p(2×2) asymmetric-dimer reconstruction of clean Ge(100), surface Ge atom (bonded to 4 Ge, and to W of the adsorbate; 1.9 Å below the adsorbate-free surface's top heavy atom) beside the adsorbed product of the step WF5* → WF4* + F* (earlier: WF6 dissociates at its bond to F), coverage 0.78 per nm² by r2SCAN on r2SCAN+rVV10 geometries (remark: the product may have lower forms; less sure, as electrons probably drifted into a level that the hole pulls down) => Q$_{Bader}$ of Ge (final state, incl. core-hole charge) -0.50 e